When Mn on Ge's site in rutile GeO2 (P42/mnm) is calculated with r²SCAN with HSE06 band edges, the emission width at 300 K (hole capture at charge -1) is 0.71 eV.
When Ni on the Ga site in zinc-blende gallium monophosphide is calculated with HSE06, the emission width at 300 K (hole capture at charge -2) is 0.22 eV.
When Be on B's site in Mg8B5N10I (Imma) (site 8h at 0 0.11 0.1) is calculated with r²SCAN with HSE06 band edges (remark: further charges may be stable), the emission width at 300 K (electron capture at charge 0) is 0.50 eV.
When vanadium on the Hf site in ordered Hf0.5Ti0.5O2 (P-1) is calculated with HSE06 (remark: further charges may be stable), the emission width at 300 K (hole capture at charge -1) is 0.69 eV.
We ran r²SCAN with HSE06 band edges on the Be self-interstitial in B2 Be1 Na2 O5 (C2/c) and found that its emission width at 300 K (hole capture at charge -1) is 0.93 eV.
When Ho on the Li site in pentalithium aluminate (Pbca) (8c position, (x, y, z) = (0.17, 0.62, 0.61)) is calculated with r²SCAN with HSE06 band edges (remark: further charges may be stable), the emission width at 300 K (hole capture at charge +1) is 0.85 eV.
We ran r²SCAN with HSE06 band edges on Zr on La's site in La4Si2O7Se3 (I41/amd) (site 16h at 0 0.01 0.33) and found that its emission width at 300 K (hole capture at charge 0) is 0.47 eV.
When Y vacancy in BaY2O4 (Pnma) (site 4c at 0.07 0.25 0.39) is calculated with r²SCAN with HSE06 band edges (remark: further charges may be stable), the emission width at 300 K (electron capture at charge -2) is 0.59 eV.